{"compound": "Nb7Mo", "space_group": "I4/mmm", "system": "Re substituting for Mo, 1 in 4", "method": "HISS", "DOS within ~0.4 eV of EF [states/eV per atom]": 1.009}
{"compound": "Al₅Cr₃V", "space_group": "Imm2", "method": "PBEsol", "remark": "doubtful: the cell and its end members may not have kept one structure", "E_mix (ref. V₄Al₅ and Cr₄Al₅, both I4/mmm) [meV per atom]": -2.819}